Crystal; Case; Functional; Remark; Result
2-atom Nb cluster on bare Ti-terminated TiN(111); lowest-energy isomer identified, without surface reaction; r²SCAN+rVV10; "this method missed its lab check; the program warned about an electronic state; the slab's magnetism may be an artefact"; "per-atom dissociation energy of the supported cluster into isolated adatoms 0.38 eV; detachment energy of one atom to an isolated adatom 0.75 eV; formation energy per atom relative to the bulk metal 0.99 eV; binding energy per atom relative to free atoms (positive = bound) 5.78 eV"
a 3-atom Mn cluster on bare RuO2(110); lowest form found, unreacted with the surface; GGA-PBEsol; "the same calculation in r2SCAN+rVV10 missed its lab check; a much lower form may have been missed; rests on an intact structure that is metastable against reacting with the surface; the slab's magnetism may be an artefact; its magnetic state differs between methods"; "per-atom dissociation energy of the supported cluster into isolated adatoms 0.13 eV; detachment energy of one atom to an isolated adatom 0.16 eV; binding energy per atom relative to free atoms (positive = bound) 4.09 eV"
cluster of 2 Ru atoms on the 2×1-reconstructed Ge(100) surface with one H adsorbed on each dimer atom; lowest-energy structure found, surface reactions included; r²SCAN+rVV10; "this method missed its lab check; an atom lies within the surface; it reacts with the surface, and a lower structure may well be missing"; per-atom dissociation energy of the supported cluster into isolated adatoms 0.34 eV
a 6-atom Re cluster on bare cubic TaN(100), distorted; lowest form found, unreacted with the surface; GGA-PBEsol; "the same calculation in r2SCAN+rVV10 missed its lab check; rests on an intact structure that is metastable against reacting with the surface; a soft, vacancy-free slab, unlike the real crystal"; "per-atom dissociation energy of the supported cluster into isolated adatoms 1.76 eV; detachment energy of one atom to an isolated adatom 1.62 eV; formation energy per atom relative to the bulk metal 2.04 eV; binding energy per atom relative to free atoms (positive = bound) 6.74 eV; dissociation energy into adsorbed 4-atom and 2-atom clusters 2.86 eV; dissociation energy into adsorbed 3-atom and 3-atom clusters 3.44 eV"
Ta_n cluster (n = 2) on a clean wurtzite ZnO(10-10) slab; lowest-energy structure found, surface reactions included; GGA-PBEsol; "the same calculation in r2SCAN+rVV10 missed its lab check; may include a change of the surface itself; it reacts with the surface, and a lower structure may well be missing"; per-atom dissociation energy of the supported cluster into isolated adatoms 0.05 eV
Re3 cluster adsorbed on clean RuAl(110); lowest-energy isomer identified, without surface reaction; GGA-PBEsol; the same calculation in r2SCAN+rVV10 missed its lab check; "per-atom dissociation energy of the supported cluster into isolated adatoms 0.39 eV; detachment energy of one atom to an isolated adatom 0.47 eV; formation energy per atom relative to the bulk metal 1.88 eV; binding energy per atom relative to free atoms (positive = bound) 6.90 eV"
Nb_3 cluster on the clean m-HfO2(-111) surface; lowest-energy isomer identified, without surface reaction; rev-vdW-DF2; "the same calculation in r2SCAN+rVV10 missed its lab check; rests on an intact structure that is metastable against reacting with the surface"; "per-atom dissociation energy of the supported cluster into isolated adatoms 2.16 eV; detachment energy of one atom to an isolated adatom 3.36 eV"
a 4-atom Ag cluster on α-cristobalite SiO2(101) with 2.4 OSiMe3 and 2.4 OH per nm²; lowest form found, unreacted with the surface; r²SCAN+rVV10; "this method missed its lab check; an atom lies within the surface; may include a change of the surface itself; the flat form isn't level"; "per-atom dissociation energy of the supported cluster into isolated adatoms 1.17 eV; detachment energy of one atom to an isolated adatom 1.80 eV"
W_4 on clean rutile TiO2(110); lowest-energy isomer identified, without surface reaction; rev-vdW-DF2; "the same calculation in r2SCAN+rVV10 missed its lab check; rests on an intact structure that is metastable against reacting with the surface; depends on the slab's thickness"; "per-atom dissociation energy of the supported cluster into isolated adatoms 1.58 eV; detachment energy of one atom to an isolated adatom 2.61 eV; dissociation energy into adsorbed 2-atom and 2-atom clusters 3.16 eV"
a 2-atom Mg cluster on bare β-Si3N4(0001); lowest form found, unreacted with the surface; HSE06+D3(BJ)//r²SCAN+rVV10; "the same calculation in r2SCAN+rVV10 missed its lab check; the intact adatom is only metastable; the surface is metastable, as it has a lower form"; "per-atom dissociation energy of the supported cluster into isolated adatoms -0.04 eV; detachment energy of one atom to an isolated adatom -0.08 eV"
cluster of 6 gold atoms on the molybdenum (110) surface with half a monolayer of oxygen ordered (2×1) in threefold hollow sites; lowest-energy isomer identified, without surface reaction; GGA-PBEsol; "the same calculation in r2SCAN+rVV10 missed its lab check; a larger cell may hold a lower, longer shape"; "per-atom dissociation energy of the supported cluster into isolated adatoms 0.01 eV; detachment energy of one atom to an isolated adatom 0.04 eV; formation energy per atom relative to the bulk metal 0.48 eV; binding energy per atom relative to free atoms (positive = bound) 3.25 eV; dissociation energy into adsorbed 4-atom and 2-atom clusters -0.38 eV; dissociation energy into adsorbed 3-atom and 3-atom clusters -1.17 eV"
Nb2 cluster adsorbed on clean TiC(100); lowest-energy isomer identified, without surface reaction; GGA-PBEsol; the same calculation in r2SCAN+rVV10 missed its lab check; "per-atom dissociation energy of the supported cluster into isolated adatoms 0.48 eV; detachment energy of one atom to an isolated adatom 0.96 eV; formation energy per atom relative to the bulk metal 1.79 eV"